Calculated properties

Crystal  Space group  System  Functional  Remark  Result
the reaction Si3H8* + I* → SiH3SiH2SiH2* + HI* on Si-terminated Mo3Si(110) precovered with 5.9 I per nm²  -  1.35 nm² cell  harmonic transition-state theory on rev-vdW-DF2  this method missed its lab check on clean surfaces' barriers; the layer rearranges into a higher form than its reference, and a lower one may exist  log10 of the backward rate constant in site⁻¹ s⁻¹ at 300 °C and unit coverages -1.5
substitutional carbon (C_O) with additional hydrogen near the a-HfO2/a-InGaZnO4 heterointerface  -  0.9 angstroms inside the InGaZnO4 (amorphous) from interface 1  r²SCAN  one site in one model; shallow levels aren't counted; the passivant doesn't stay bonded at the defect; includes a wider rearrangement of the stack; its depth differs with its charge  energetically favored charge state with the Fermi level at the top of the valence band of amorphous InGaZnO4 7 e; thermodynamically stable charge state for EF at the a-InGaZnO4 CBM 5 e
4H-silicon carbide  P63mc  antisite Si on the C sublattice neighboring Mg on the Si site, cubic-like C and Si lattice sites, q = +1: m_tot = 1 μ_B, q = 0: m_tot = 0 μ_B, metastable geometry used for q = +1  HSE  one charge is never the lowest (negative U); such values missed their lab check  E(q = +1, Req of q = 0) − E(q = +1, Req of q = +1) 0.26 eV; Huang–Rhys factor on the q = +1 potential energy surface, starting from the q = 0 structure 10; effective vibrational energy ħΩ of the charge +1 state along the +1/0 configuration coordinate 18 meV; E(q = 0, Req of q = +1) − E(q = 0, Req of q = 0) 0.51 eV; Huang–Rhys factor on the q = 0 potential energy surface, starting from the q = +1 structure 16; effective vibrational energy ħΩ of the charge 0 state along the +1/0 configuration coordinate 27 meV
OH- and H-passivated Si(100)-2×1 (one of each per dimer, OH lining one side of the row and H the other)  -  Si atom (in C4H12NSi; bonded to 2 H and N, and to O of the surface) of the adsorbed product of the step O-H* + SiH2(NEt2)2 → O-SiH2(NEt2)* + HNEt2, adsorbed at a surface density of 0.85 × 10¹⁴ per cm²  r2SCAN+rVV10  the surface is metastable, as it has a lower form; the product may have lower forms  shortest Si-H bond distance 1.48 Å; longest Si-H bond distance 1.49 Å; bonded Si–N distance 1.75 Å; adsorbate–substrate bond distance d(Si–O) 1.63 Å; perpendicular height above the outermost heavy atom of the adsorbate-free substrate 0.9 Å
the gas-phase dissociative electron attachment e⁻ + AlMe(acac) → Al(acac) + CH3⁻  -  acac: acetylacetonato  CCSD(T)//ωB97X-D3(BJ)  not checked against measurements  0 K thermochemical threshold energy 1.84 eV
amorphous ternary oxide containing gallium and zinc in a mole ratio of 1 to 5  -  Zn atom (bonded to 4 O; 3.42 Å from the defect) at interstitial H (charge -1; as H on metal; nearest metals Zn at 1.5 Å, Zn at 2.0 Å, Zn at 2.7 Å, Zn at 2.8 Å and Zn at 3.0 Å)  HSE06 on r2SCAN geometries  such values missed their lab check; a learned potential made the glass; usually not the lowest form at this charge; the sign means little, as η is near 1  zinc-67 quadrupolar coupling C_Q -21.6 MHz
the product complex of the gas-phase silylation Zn(C2H5)2 + Si2Cl6 → Zn(SiCl3)(C2H5) + SiCl3CH2CH3  -  singlet  ωB97X-D3(BJ)  -  Si–C separation for the bond created by the reaction 1.84 Å; Mayer bond order for the silicon–carbon bond established in the course of the reaction 1.15
C  Fd-3m  As on C's site next to interstitial C, charge +2, C1 but nearly Cs symmetry  RPBE at r2SCAN's lattice  -  minimum C-C bond distance at the defect site 1.308 Å
Al(CH3CH(CH2)CH3)(acac) adsorbed on Al/Cu-terminated η2-CuAl(001) (axes b < c < a)  -  acac: acetylacetonate  rev-vdW-DF2  -  minimum adsorbate–surface Al–Cu distance 2.40 Å; nearest-neighbour distance from adsorbate Al to surface Al 2.86 Å; minimum adsorbate–surface O–Al distance 1.88 Å; minimum adsorbate–surface C–Al distance 2.11 Å; Al–C bond length in the adsorbate 1.98 Å; d_max(C-C) within the adsorbate 1.54 Å
amorphous HfO2 with 6.7 F per nm²  -  C atom (bonded to 3 H and In; C-In 2.14 Å) of intact adsorbed InMe3, coverage 0.84 per nm²  PBEsol ΔSCF on r2SCAN+rVV10 geometries  not checked against measurements; one small patch, and a learned potential made the glass; the surface is metastable, as it has a lower form  C 1s core-level shift (CLS) referenced to C with 3 H and one In as bonded neighbors in the free TMIn molecule -0.53 eV
α-cristobalite SiO2(101) with 4.9 single silanols per nm²  -  band of the O-H stretch of OH bonded to Si (one mode per cell) at the reacting site before the step Y-O-H* + HfCl4 → Y-O-HfCl3* + HCl (earlier: YCp3 binds at O-H and loses Cp as CpH, then H2O replaces the grafted group's Cp with OH, releasing CpH (twice)), 1.6 nm² cell  GGA-PBEsol  such values missed their lab check in r2SCAN+rVV10; one OH had gained or lost an atom beforehand, which the equation doesn't show  harmonic normal-mode frequency 3655 cm⁻¹
cubic tungsten  Pm-3n  Cl interstitial, energetically preferred site, Cl with 5 neighboring W, referenced to Cl2 gas  r²SCAN  not checked against measurements  heat of solution without zero-point correction 6.34 eV; solution energy E_sol including zero-point energy 6.41 eV